Simulation summary

Formula; Symmetry; Case; Functional; Remark; Result; experimental value
the reactant complex of the gas-phase ligand exchange Ni(CH2CHCH2)Cp + Al(CH3)2Cl → NiCpCl + Al(CH2CHCH2)(CH3)2; -; singlet; ωB97M-V//ωB97X-D3(BJ); "not checked against measurements; spin-contaminated"; relative enthalpy ΔH at 298 K (isolated reactants taken as zero) -36.2 kJ/mol; -
CH3N(CH3)CH2CHN(CH3)CH3 adsorbed on Al/Ni-terminated NiAl(110); -; -; rev-vdW-DF2; -; "net Bader charge of the adsorbate -0.57 e; work function change upon adsorption at one adsorbate per 0.94 nm² -1.78 eV; top harmonic vibrational frequency of the adsorbed species 3017 1/cm"; -
(101)-oriented α-cristobalite SiO2 with a single-silanol surface concentration of 4.9 × 10¹⁴ cm⁻²; -; "Hf atom (in C8H22HfN3; bonded to 3 N, and to 2 O of the surface) of the adsorbed product of the step O-Hf(NEt2)3* + NH3 → O-Hf(NH2)(NEt2)2* + HNEt2 (earlier: Hf(NEt2)4 binds at O-H and loses NEt2 as HNEt2), coverage = 0.61/nm2"; PBEsol ΔSCF on r²SCAN+rVV10 geometries; "its lab check passed, but had no case like this; its calibration, in a metal, may not carry over; the product may have lower forms; less sure for a transition metal in a compound"; binding energy Eb of the hafnium 4f7/2 level with respect to the vacuum level of the surface without adsorbates (calibrated to one measured line) 20.68 eV; -
pristine TiN(100); -; "reaction IiPr → C9H15N2* + H* (by C-H scission, with the H going to the surface's N; IiPr = 1,3-diisopropylimidazol-2-ylidene), A = 1.16 nm² per cell"; optB88-vdW//r²SCAN+rVV10; "r2SCAN+rVV10 missed its lab check on barriers; crowded by its periodic images"; "energy barrier with respect to the adsorbed state 1.19 eV; ETS relative to the separated reactants -0.61 eV"; -
GaInO4Zn; No. 10; aluminum incorporated on the zinc sublattice paired with an indium vacancy, Ga and Zn ordered in rows, charge -1, spin 1/2, on the In site with 6 O at a mean 2.19 Å, about Cs symmetry, nucleus: Ga with 5 O at 1.85 to 2.16 Å, 4.63 Å from the atom with the most spin, mean of 2 alike; DFT-HSE06; -; "nuclear quadrupole coupling constant (NQCC) of gallium-69 -16.4 MHz; asymmetry parameter of the electric-field-gradient (EFG) tensor 0.79; Voronoi spin population of the atom 0.000 electrons"; -
the reaction MoNCl4* → MoNCl3* + Cl* on Mo/N-terminated β-Mo2N(001); -; -; optB88-vdW//rev-vdW-DF2; this method puts whole depositions too far uphill; reaction energy for separately adsorbed reactants and products -1.09 eV; -
lone titanium adatom on suspended monolayer graphene with a subnanometre one-ring pore (six C atoms removed) whose 6 edge atoms are each capped by one fluorine atom; -; -; HSE06+rVV10 on r²SCAN+rVV10 geometries; "the same calculation in r2SCAN+rVV10 missed its lab check; a lower state that displaces an atom of the sheet isn't counted"; "E_sheet + E_free atom − E_sheet+atom at the most stable site 1.64 eV; energy change from an adatom on the pristine sheet to the most stable site -0.30 eV"; -
gas-phase dissociative ionization e⁻ + HCOOMe → OCH3 + HCO⁺ + 2 e⁻; -; parent molecule: methyl formate; B2GP-PLYP-D3(BJ)//ωB97X-D3(BJ); this method's mean absolute error is over its lab check's limit; reaction threshold energy from thermochemistry at 0 K 12.37 eV; -
tausonite (O3SrTi); -; chromium incorporated on the titanium sublattice; DD-RSH-CAM; "less sure for a partly filled d or f shell; this method missed its lab check"; "(2+/0) thermodynamic transition level above the valence band edge 0.66 eV; (2+/0) thermodynamic transition level below the conduction band edge 3.61 eV; (0/-) thermodynamic transition level above the valence band edge 1.00 eV; (0/-) thermodynamic transition level below the conduction band edge 3.27 eV"; -
bare W(110); -; "WCl5 adsorbed on a full inhibitor layer of bis(dimethylamino)dimethylsilane (bound by SiMe2(NMe2)2 → SiC4H12N* + C2H6N*; 1.3 per nm²), less one molecule per cell,, 1.48 nm² cell"; rev-vdW-DF2//r²SCAN+rVV10; not checked against measurements; energy of molecular adsorption, with negative values meaning bound -5.90 eV; -
B2 CaTl; -; -; RPBE + Boltzmann transport with electron-phonon scattering; "the same calculation in r2SCAN missed its lab check on Hall coefficients for a constant mean free path; may not be converged"; "weak-field ordinary Hall coefficient at 295 K 0.141 ×10⁻¹⁰ m³/C; lattice-scattering-limited Hall mobility at 295 K 0.98 cm²/(V s)"; -
EtCp adsorbed on Ru(0001); -; -; rev-vdW-DF2; this method missed its lab check; reaction energy of formation from gaseous CH4 and gaseous H2 4.53 eV; -
model of the native oxide film on cobalt, wurtzite CoO(0001) with bridging OH at a surface density of 5.7 nm⁻²; -; "tetrakis(dimethylamido)hafnium adsorbed on a full inhibitor layer of butanethiol (bound by BuSH + OH* → C4H9S* + H2O; 5.7 per nm²), A = 1.40 nm² per cell"; HSE06-D3(BJ)//r²SCAN+rVV10; not checked against measurements; energy of molecular adsorption, with negative values meaning bound -0.53 eV; -
Al; No. 225; with an isotropic external pressure maintained at 8 GPa; DFT-r2SCAN; -; length of lattice vector a 3.892 angstrom; Al (cubic, Fm-3m) at ambient pressure: a = 4.049 Å (300 K)
amorphous Si3N4 with 4.3 NH2 and 4.3 NH per nm²; -; "MoCl5 adsorbed on a full inhibitor layer of HCOOH (bound by HCOOH + NH2* → CHO2* + NH3; 4.3 per nm²), 1.16 nm² cell"; r²SCAN+rVV10; "one patch of a glass that a learned potential made; the slab has a lower form"; "shortest molybdenum–oxygen distance, from the molecule to an inhibitor 2.19 angstrom; vertical distance of the precursor's Mo above the undisturbed layer's highest heavy atom 1.0 angstrom; adsorbate net charge from Bader analysis -0.08 e"; -
OH-terminated amorphous TiO2 (4.1 OH nm⁻²); -; reaction O-H* + MoO2Br2 → O-MoO2Br* + HBr, A = 1.46 nm² per cell; optB88-vdW//r²SCAN+rVV10; "not checked against measurements; one patch of a glass that a learned potential made"; "reaction energy from the separated reactants to the adsorbed products -0.96 eV; ΔEr for non-interacting reactants going to non-interacting products -0.47 eV; gaseous product desorption energy 0.49 eV"; -
the aqueous cleavage of the Si-N bond of Si(NH2)2(OH)-NHSiH3 (a cluster model of silicon nitride) by HF with H3PO4; -; 3 further explicit waters, etchant at 1 mol/L, its parts already together, associative path; ωB97M-V/C-PCM//B3LYP-D4; "this method missed its lab check; in ωB97M-V/SMD it lies below a neighboring minimum, so is no barrier from that side"; Gibbs free energy of TS3 (2 H transfers) relative to the separated reactants at 25 °C -60.4 kJ/mol; -
gas-phase reaction In(iPr-fmd)3 + NH3 → In(NH2)(iPr-fmd)2 + HiPr-fmd; -; iPr-fmd: N,N'-diisopropylformamidinato; ωB97M-V//PBE0-D3(BJ); not checked against measurements; "reaction enthalpy ΔHr at T = 298 K 84.3 kJ/mol; Gibbs free energy of reaction at 298 K and 1 bar 56 kJ/mol; Gibbs free energy of reaction at 500 K and 1 bar 35 kJ/mol; Gibbs free energy of reaction at 700 K and 1 bar 14 kJ/mol"; -
adsorbed H atom on the bare (0001) surface of rhenium; -; adsorbate loading of 0.95 per nm²; rev-vdW-DF2; -; shortest H-Re bond length between adsorbate and surface 1.95 angstrom; -
SiH4 adsorbed on Cu(100), with half a layer of Cl in fourfold hollows (c(2×2)); -; coverage 0.99 per nm², intact; r²SCAN+rVV10; -; "surface deformation energy 0.00 eV; molecular deformation energy on adsorption 0.00 eV; E_int between the deformed adsorbate and surface -0.17 eV; nonlocal dispersion contribution to the adsorption energy -0.12 eV; change in zero-point vibrational energy on adsorption 0.03 eV; top harmonic vibrational wavenumber of the adsorbate 2240 1/cm"; -
clean molybdenum (110) surface; -; "reaction MoO2Cl2 → MoOCl2* + O* at a full inhibitor layer of butanal (bound by butanal → C4H7O* + ½ H2; 5.9 per nm²), less one molecule per cell,, A = 1.54 nm² per cell"; rev-vdW-DF2//r²SCAN+rVV10; "not checked against measurements; a higher saddle may lie on the way; the inhibitors move aside, over an unknown barrier"; "ETS relative to the separated reactants -2.01 eV; ETS(inhibited) − ETS(uninhibited), each at its best site 2.63 eV"; -
HfO2:Be (3.12 cat%) in the monoclinic P21/c phase with compensating V_O on 1.56% of sites; -; epitaxial constraint: polar phase (111), biaxial strain 0%, orientation of lowest energy for this phase, 1 SQS, Hf31BeO63; DFT-PBEsol; "not checked against measurements; the monoclinic phase is strongly distorted"; "shortest pseudocubic lattice parameter 5.054 angstrom; intermediate pseudocubic lattice parameter 5.149 angstrom; length of the longest pseudocubic cell edge 5.378 angstrom"; -
gas-phase electron–SiH(OH)3 collision process yielding the Si(OH)3⁺ fragment ion, a neutral H atom and 2 free electrons; -; -; r²SCAN-D4//ωB97X-D3(BJ); not checked against measurements; reaction threshold energy from thermochemistry at 0 K 10.74 eV; -
O2(a) → 2 O(a) step on a Mo5Si3(110) slab with Si termination; -; -; rev-vdW-DF2; it probably has a faster way to split; "O···O distance in the TS, breaking bond 1.68 angstrom; modulus of the imaginary harmonic frequency of the transition structure on a rigid slab 480 1/cm; net Bader charge of the adsorbate at the transition state -1.79 e; ZPE correction to Ea,fwd -0.04 eV"; -